First-principles data

Task: estimate the HSE06 result for Co on Ti's site in anatase TiO2 (I41/amd) (charge +1, spin 1, about Cs symmetry, nucleus: Ti with 6 O at 1.93 to 1.97 Å, 3.72 Å from the atom with the most spin) (remark: hardly checked against measurements for such a metal; a lower, rearranged state exists).
Answer: ⁴⁷Ti hyperfine matrix eigenvalue with the smallest absolute value -0.70 MHz, principal value of A(⁴⁷Ti) with the second-largest magnitude -0.71 MHz, ⁴⁷Ti principal hyperfine coupling constant (largest in magnitude) -1.27 MHz and core spin-polarisation contribution to the ⁴⁷Ti Fermi contact term 0.06 MHz